Formula & Space group & Method & Result \\
\hline
Ca3Cu3Ga & C2/m, no. 12 & r2SCAN & Ca 3d PDOS at E_F (states/eV/Ca atom) 0.50; Cu 3d PDOS at E_F (states/eV/Cu atom) 0.087; Ga 4s PDOS at E_F (states/eV/Ga atom) 0.044; Ga 4p PDOS at E_F (states/eV/Ga atom) 0.97 \\
Mn2RhAuN & P4/mmm, no. 123 & r2SCAN & Mn 3d PDOS at E_F (states/eV/Mn atom) 0.29; Rh 4d PDOS at E_F (states/eV/Rh atom) 0.73; Au 5d PDOS at E_F (states/eV/Au atom) 0.10; N 2p PDOS at E_F (states/eV/N atom) 0.20 \\
TiCu4Al & Cmmm, no. 65 & r2SCAN & Ti 3d PDOS at E_F (states/eV/Ti atom) 1.07; Cu 3d PDOS at E_F (states/eV/Cu atom) 0.077; Al 3p PDOS at E_F (states/eV/Al atom) 0.16 \\
YMgZn2 & Fm-3m & r2SCAN & Y 4d PDOS at E_F (states/eV/Y atom) 0.62; Zn 3d PDOS at E_F (states/eV/Zn atom) 0.007 \\
Ba2Pt3AuIn4 & P-4m2, no. 115 & r2SCAN & Ba 5d PDOS at E_F (states/eV/Ba atom) 0.51; Pt 5d PDOS at E_F (states/eV/Pt atom) 0.23; Au 5d PDOS at E_F (states/eV/Au atom) 0.077; In 5s PDOS at E_F (states/eV/In atom) 0.075; In 5p PDOS at E_F (states/eV/In atom) 0.59 \\
Rb2CmNb2O7 & Cmcm, no. 63 & r2SCAN & Cm 6d partial density of states at the Fermi level per eV per Cm atom 0.020; Cm 5f partial density of states at the Fermi level per eV per Cm atom 0.077; Nb 4d PDOS at E_F (states/eV/Nb atom) 0.34; O 2p PDOS at E_F (states/eV/O atom) 0.021 \\
Mn2Cu5Au5 & C2/m & r2SCAN & Mn 3d PDOS at E_F (states/eV/Mn atom) 0.33; Cu 3d PDOS at E_F (states/eV/Cu atom) 0.10; Au 5d PDOS at E_F (states/eV/Au atom) 0.075 \\
BaNiHfS3 & P21/m, no. 11 & r2SCAN & Ba 5d PDOS at E_F (states/eV/Ba atom) 0.071; Ni 3d PDOS at E_F (states/eV/Ni atom) 0.37; Hf 5d PDOS at E_F (states/eV/Hf atom) 0.20; S 3p PDOS at E_F (states/eV/S atom) 0.052 \\
MgInGa4 & F-43m, no. 216 & r2SCAN & In 5s PDOS at E_F (states/eV/In atom) 0.19; In 5p PDOS at E_F (states/eV/In atom) 0.35; Ga 4s PDOS at E_F (states/eV/Ga atom) 0.12; Ga 4p PDOS at E_F (states/eV/Ga atom) 0.34 \\
Mn2NiPd5 & I4/mmm, no. 139 & r2SCAN & Mn 3d PDOS at E_F (states/eV/Mn atom) 0.23; Ni 3d PDOS at E_F (states/eV/Ni atom) 1.20; Pd 4d PDOS at E_F (states/eV/Pd atom) 0.49 \\
ThMgZn & P-62m, no. 189 & r2SCAN & Th 6d PDOS at E_F (states/eV/Th atom) 0.87; Th 5f PDOS at E_F (states/eV/Th atom) 0.22; Zn 3d PDOS at E_F (states/eV/Zn atom) 0.011 \\
Pr2Ni5B4 & C2/m, no. 12 & r2SCAN & Pr 5d PDOS at E_F (states/eV/Pr atom) 0.49; Ni 3d PDOS at E_F (states/eV/Ni atom) 0.52; B 2p PDOS at E_F (states/eV/B atom) 0.24 \\
WPd4Ag & Pmmm, no. 47 & r2SCAN & W 5d PDOS at E_F (states/eV/W atom) 1.01; Pd 4d PDOS at E_F (states/eV/Pd atom) 0.32; Ag 4d PDOS at E_F (states/eV/Ag atom) 0.074 \\
AgSnSi2Te6 & C2/c & r2SCAN+rVV10 & Ag 4d PDOS at E_F (states/eV/Ag atom) 0.074; Sn 5s PDOS at E_F (states/eV/Sn atom) 0.56; Sn 5p PDOS at E_F (states/eV/Sn atom) 0.080; Si 3p PDOS at E_F (states/eV/Si atom) 0.082; Te 5s PDOS at E_F (states/eV/Te atom) 0.014; Te 5p PDOS at E_F (states/eV/Te atom) 0.52 \\
SrAg12 & I4/mmm & r2SCAN & Sr 4d PDOS at E_F (states/eV/Sr atom) 0.49; Ag 4d PDOS at E_F (states/eV/Ag atom) 0.039 \\
Mg4Zn3In & P4/mmm, no. 123 & r2SCAN & Zn 3d PDOS at E_F (states/eV/Zn atom) 0.006; In 5s PDOS at E_F (states/eV/In atom) 0.076; In 5p PDOS at E_F (states/eV/In atom) 0.56 \\
Li2CoIn8 & P4/mmm, no. 123 & r2SCAN & Co 3d PDOS at E_F (states/eV/Co atom) 0.93; In 5s PDOS at E_F (states/eV/In atom) 0.075; In 5p PDOS at E_F (states/eV/In atom) 0.27 \\
CrV3Se6 & P-1, no. 2 & r2SCAN & Cr 3d PDOS at E_F (states/eV/Cr atom) 0.16; V 3d PDOS at E_F (states/eV/V atom) 0.56; Se 4p PDOS at E_F (states/eV/Se atom) 0.085 \\
Zr2Rh2Zn & Immm, no. 71 & r2SCAN & Zr 4d PDOS at E_F (states/eV/Zr atom) 1.32; Rh 4d PDOS at E_F (states/eV/Rh atom) 0.36; Zn 3d PDOS at E_F (states/eV/Zn atom) 0.016 \\
La2Ag4Zn3Al & P-4m2, no. 115 & r2SCAN & La 5d PDOS at E_F (states/eV/La atom) 1.55; La 4f PDOS at E_F (states/eV/La atom) 0.13; Ag 4d PDOS at E_F (states/eV/Ag atom) 0.054; Zn 3d PDOS at E_F (states/eV/Zn atom) 0.011; Al 3p PDOS at E_F (states/eV/Al atom) 0.82 \\
ScCo2AlC & Cmcm, no. 63 & r2SCAN & Sc 3d PDOS at E_F (states/eV/Sc atom) 0.53; Co 3d PDOS at E_F (states/eV/Co atom) 0.78; Al 3p PDOS at E_F (states/eV/Al atom) 0.23; C 2p PDOS at E_F (states/eV/C atom) 0.27 \\
MoFe2ZnN & P4/mmm, no. 123 & r2SCAN & Mo 4d PDOS at E_F (states/eV/Mo atom) 0.92; Fe 3d PDOS at E_F (states/eV/Fe atom) 0.68; Zn 3d PDOS at E_F (states/eV/Zn atom) 0.022; N 2p PDOS at E_F (states/eV/N atom) 0.088 \\
Mg11Rh2 & I-43m, no. 217 & r2SCAN & Rh 4d PDOS at E_F (states/eV/Rh atom) 0.47 \\
La2Au6Ga & P-3m1 & r2SCAN & La 5d PDOS at E_F (states/eV/La atom) 0.68; La 4f PDOS at E_F (states/eV/La atom) 0.096; Au 5d PDOS at E_F (states/eV/Au atom) 0.067; Ga 4s PDOS at E_F (states/eV/Ga atom) 0.11; Ga 4p PDOS at E_F (states/eV/Ga atom) 0.44 \\
EuRu4Sb12 & Im-3 & r2SCAN & Eu 5d PDOS at E_F (states/eV/Eu atom) 0.11; Eu 4f PDOS at E_F (states/eV/Eu atom) 0.98; Ru 4d PDOS at E_F (states/eV/Ru atom) 0.78; Sb 5s PDOS at E_F (states/eV/Sb atom) 0.011; Sb 5p PDOS at E_F (states/eV/Sb atom) 0.42 \\
SrCu2P2 & I4/mmm, no. 139 & r2SCAN & Sr 4d PDOS at E_F (states/eV/Sr atom) 0.21; Cu 3d PDOS at E_F (states/eV/Cu atom) 0.070; P 3p PDOS at E_F (states/eV/P atom) 0.22 \\
Sr2Au2BiSb & P-6m2, no. 187 & r2SCAN+rVV10 & Sr 4d PDOS at E_F (states/eV/Sr atom) 0.017; Au 5d PDOS at E_F (states/eV/Au atom) 0.011; Bi 6s PDOS at E_F (states/eV/Bi atom) 0.003; Bi 6p PDOS at E_F (states/eV/Bi atom) 0.056; Sb 5s PDOS at E_F (states/eV/Sb atom) 0.012; Sb 5p PDOS at E_F (states/eV/Sb atom) 0.028 \\
C & Fmmm, no. 69 & r2SCAN+rVV10 & C 2p PDOS at E_F (states/eV/C atom) 0.008 \\
Zr2Ta3Ge4 & P21/c & r2SCAN & Zr 4d PDOS at E_F (states/eV/Zr atom) 0.48; Ta 5d PDOS at E_F (states/eV/Ta atom) 0.50; Ge 4s PDOS at E_F (states/eV/Ge atom) 0.007; Ge 4p PDOS at E_F (states/eV/Ge atom) 0.089 \\
Ba7AgAu4 & Cm, no. 8 & r2SCAN & Ba 5d PDOS at E_F (states/eV/Ba atom) 0.74; Ag 4d PDOS at E_F (states/eV/Ag atom) 0.018; Au 5d PDOS at E_F (states/eV/Au atom) 0.022 \\
Mn2CoGaN & C2/m, no. 12 & r2SCAN & Mn 3d PDOS at E_F (states/eV/Mn atom) 0.31; Co 3d PDOS at E_F (states/eV/Co atom) 0.60; Ga 4s PDOS at E_F (states/eV/Ga atom) 0.019; Ga 4p PDOS at E_F (states/eV/Ga atom) 0.16; N 2p PDOS at E_F (states/eV/N atom) 0.091 \\
WCoNi & Imm2, no. 44 & r2SCAN & W 5d PDOS at E_F (states/eV/W atom) 0.36; Co 3d PDOS at E_F (states/eV/Co atom) 0.19; Ni 3d PDOS at E_F (states/eV/Ni atom) 0.21 \\